DFT results

Pt4Cu3Al3 (P3m1, trigonal) by GGA-PBEsol → compression modulus 169 GPa